Computed values

r2SCAN+rVV10 gives Ba2MgS3 (Pnma, orthorhombic) an average atomic basin volume of barium from Bader analysis of 26.9 Å3, an average atomic basin volume of magnesium from Bader analysis of 6.2 Å3 and an average atomic basin volume of sulfur from Bader analysis of 34.7 Å3.

r2SCAN predicts that Fe3Rh2Ir4 (C2/m, monoclinic) has a N(E_F) including spin-orbit coupling of 0.73 per eV per atom and a SOC-corrected cohesive energy of 5.64 eV per atom.